compound & symmetry & system & theory & remark & directionally averaged hole effective mass (harmonic mean) [m0] \\
\hline
yttrium cadmium aluminum sulfide (Y$_{3}$CdAlS$_{7}$) & P6$_{3}$, #173 & (0001)-plane biaxial strain: +1.5%, cell clamped out of plane & DFT-PBEsol & doubtful & 0.831 \\